Q: What does DFT-LDA give for CuIrAl10 intermetallic (Pmmm) (superlattice with a 1 + 1 repeat)?
A: The DOS within ~0.4 eV of EF is 0.335 states/eV per atom.